Calculated properties

Compound; Space group; System; Method; Work function [eV]; lab value
BiBaO3(100); Pm-3m; -; r2SCAN; 4.8; -
TcWTi(131); Cmcm; -; r2SCAN; 4.6; -
Sc2SbTe; R-3m; (10-14) surface; r2SCAN+rVV10; 3.5; -
RuUSi(101); Pnma; -; r2SCAN; 2.6; -
Ga3NiHf2(11-23); R-3m; -; r2SCAN; 4.1; -
Hf2Sc3N4(101); C2/m; -; r2SCAN; 2.9; -
AlFe2VB4(110); Pmmm; -; r2SCAN; 4.8; -
Ti3C2N; P-3m1; (01-12) surface; r2SCAN; 3.7; -
Ga6TiLi(112); P4/mmm; -; r2SCAN; 4.2; -
Pd13Ge2(1-21); P-1; -; r2SCAN+rVV10; 5.1; -
Sn2HgAs2(01-12); R-3m; -; r2SCAN+rVV10; 4.5; -
Zn3Hf2(170); Cmcm; -; r2SCAN; 4.2; -
Pt5Pd2Mg(114); I4/mmm; -; r2SCAN+rVV10; 5.2; -
Cu3Pd4La2(131); Cmce; -; r2SCAN; 3.8; -
C49 TiSi2(131); -; -; r2SCAN; 4.5; TiSi2 (Fddd): work function 4.1 eV
InAu2Mg7(105); P4/mmm; -; r2SCAN+rVV10; 3.9; -
Nb3Te(221); Pm-3n; -; r2SCAN; 3.7; -
Pd2YGe(101); Pnma; -; r2SCAN; 3.2; -
Ti3SiN(130); Cmcm; -; r2SCAN; 4.0; -
Y2CaO2(105); I4/mmm; -; r2SCAN+rVV10; 3.0; -
Zr3Te; I-4; (001) surface; r2SCAN; 3.2; -
ZrFe6Ge4; R-3m; (02-21) surface; r2SCAN; 4.5; -
Nb3Rh7; C2/m; (510) surface; r2SCAN; 4.9; -
Ni6ZnSb; Fm-3m; (110) surface; r2SCAN; 4.3; -
Fe8Co; I4/mmm; (101) surface; r2SCAN; 4.0; -
Mo3W2Si3(011); Ibam; -; r2SCAN; 4.6; -
Pd5La(21-31); P6/mmm; -; r2SCAN; 4.3; -
GaIn2Na(112); P4/mmm; -; r2SCAN+rVV10; 3.3; -
CrTa2B2(310); P4/mbm; NSP calculation; r2SCAN; 4.5; -
AgRhNd2(100); P21/m; -; r2SCAN; 2.7; -
W6Mo; R-3; (35-81) surface; r2SCAN; 4.3; -
RuNb4Ta4(211); I4/mmm; -; r2SCAN+rVV10; 4.1; -